compound, symmetry, theory, 450 nm reflectance [%], 550 nm reflectance [%], 633 nm reflectance [%], 650 nm reflectance [%]
Hf2Ir3Al9, #63, r2SCAN, 50, 53, 55, 54
YMgZn, #189, r2SCAN, 61, 65, 70, 70
ScHf6N8, #225, r2SCAN, 11, 19, 28, 30
V2Ni3Pt4, #12, r2SCAN, 71, 74, 72, 70
ZrRhZn, #63, r2SCAN, 45, 44, 49, 51
TiCrGe, #189, r2SCAN, 53, 53, 54, 54
VNi7, #225, r2SCAN, 67, 69, 72, 74
Sc4Pt3Sn, R-3m, r2SCAN, 39, 38, 49, 52
ScCu12, #139, r2SCAN, 60, 59, 63, 65
Ti4CuAlC2, #187, r2SCAN, 44, 44, 42, 43
Mg4Sn3, #71, r2SCAN, 78, 75, 68, 68
AgSbTe, #12, r2SCAN+rVV10, 61, 60, 60, 60
CaMgAu5, #119, r2SCAN, 55, 72, 70, 70
Ca3Au2Bi2, Cmmm, r2SCAN+rVV10, 40, 52, 56, 56
La2Ag4ZnGa3, #115, r2SCAN, 46, 59, 62, 63
TbRhZn, #62, r2SCAN, 55, 56, 56, 56